Simulation summary

crystal; symmetry; case; theory; remark; result
RbK2H2F(110) slab; I4/mmm; 11.2 Å film; HSE06; -; theoretical energy band gap 3.70 eV
CsCuS; Cmcm; -; r²SCAN; doubtful; reciprocal of the direction-averaged inverse hole effective mass 0.600 m_e
PbN2S2; P2_12_12_1; neutral lead vacancy defect, 40-atom cell; rVV10; -; "theoretical largest energy gap near the Fermi level 0.955 eV; theoretical highest occupied to lowest unoccupied eigenvalue gap 0.000 eV"
Ti5SiO12; P1; -; MACE-MPA-0 (machine-learned potential); -; mean atomic volume 18.9 Å^3/atom
InAl4P5; I-4m2; neutral indium vacancy defect, 50-atom cell, from the pure elements; HSE06; doubtful: it includes the strain energy of another functional's geometry; E_f 4.83 eV
Au4AgSn(010) slab; C2/m; 13.2 Å film; GGA-PBEsol; -; theoretical energy band gap 0.00 eV
In5GaP4As2; P-4m2; neutral arsenic vacancy defect, 24-atom cell, from the pure elements; r²SCAN; -; E_f 2.58 eV
ScMnGe; I4/mmm; (001) surface, 13.4 Å film; r²SCAN; -; "density of states N(E) averaged over approximately E_F ± 0.2 eV 0.858 states/eV per atom; spin polarization P close to the Fermi level -42.90 %; highest spin moment of any atom 3.637 Bohr magnetons"
AgCd2GaO4; I-42m; (100) surface, 12.8 Å film; GGA-PBEsol; -; IP 6.77 eV
Au4CuGa(010) slab; Cmmm; 10.9 Å film; vdW-DF3-opt2; -; E_vac − E_F 5.21 eV
NiCu; R-3m; -; HSE06; -; "density of states N(E) averaged over approximately E_F ± 0.2 eV 0.424 states/eV per atom; spin polarization P close to the Fermi level -49.40 %; highest spin moment of any atom 0.901 Bohr magnetons"
CaZnPb(10-10) slab; P6_3mc; 12.2 Å film; r2SCAN+SOC; -; density of states N(E) averaged over approximately E_F ± 0.2 eV 0.420 states/eV per atom